Calculated properties

Compound  Symmetry  Case  Theory  Result
Ga3Zn2Sr  P6/mmm  -  r²SCAN  average Bader charge of Sr 1.35 e; average Bader charge of Zn -0.13 e; average Bader charge of Ga -0.37 e
RuLa5Te4  I4/m  -  r2SCAN+rVV10  Te 5s electron count per atom (filled states) 1.6; occupied Te 5s band center relative to the Fermi level -11.95 eV; Te 5p electron count per atom (filled states) 4.4; occupied Te 5p band center relative to the Fermi level -3.66 eV
TiRuPtCu  Pmmm  -  r²SCAN  average Bader volume of Ti 8.9 Å^3; average Bader volume of Ru 16.4 Å^3; average Bader volume of Pt 18.8 Å^3; average Bader volume of Cu 11.2 Å^3
Os3Ru3W2  Pm  189Os Mössbauer spectrum  r²SCAN  average isomer shift relative to a ¹⁸⁹Ir source -1.00 mm/s
Ga3Zn4CaSr2  P-4m2  -  r²SCAN  Sr 4d PDOS at EF (states/eV/Sr atom) 0.66; Ca 3d PDOS at EF (states/eV/Ca atom) 0.60; Zn 3d PDOS at EF (states/eV/Zn atom) 0.011; Ga 4s PDOS at EF (states/eV/Ga atom) 0.026; Ga 4p PDOS at EF (states/eV/Ga atom) 0.66
ordered Cs0.5Rb1.5AgP  Pm  -  r2SCAN+rVV10  me* 0.42 m_e
FeCo2Cl6  Ibam  -  r2SCAN+U+rVV10  average Bader volume of Co 12.7 Å^3; average Bader volume of Fe 13.2 Å^3; average Bader volume of Cl 31.7 Å^3
HgPbCaO4  P2/m  -  r²SCAN  average Bader volume of Ca 11.8 Å^3; average Bader volume of Pb 14.0 Å^3; average Bader volume of Hg 18.2 Å^3; average Bader volume of O 13.5 Å^3
Mg3MnCo8  R3m  -  r²SCAN  g(EF) 0.65 per eV per atom
C36H29N3O8  P1  -  r2SCAN+rVV10 shifted to the HSE06 gap  refractive index n for 589 nm light polarised at 33° to the c axis 1.56; 589 nm refractive index along an indicatrix axis inclined at 29° to a 2.02; refractive index n at 56° from [010] (λ = 589 nm) 2.14
GaZnSr2  P4/mmm  -  r²SCAN  Zn 3d electron count per atom (filled states) 10; occupied Zn 3d band center relative to the Fermi level -7.18 eV; Ga 4s electron count per atom (filled states) 1.7; occupied Ga 4s band center relative to the Fermi level -5.64 eV; Ga 4p electron count per atom (filled states) 2.8; occupied Ga 4p band center relative to the Fermi level -1.04 eV
V3HfB4  Pmm2  -  r²SCAN  imaginary dielectric function ε2 (interband only) at 3 eV 17; imaginary dielectric function ε2 (interband only) at 5 eV 11